Pd5SbAs in P4/mmm, No. 123 was studied in r2SCAN meta-GGA, where its calculated band gap equals 0.00 eV.
Within HSE06 hybrid DFT, cubic sodium tantalate is found to have a calculated band gap of 3.76 eV. As measured, NaTaO3 (orthorhombic, Pnma) has a band gap of 4.1 eV (direct).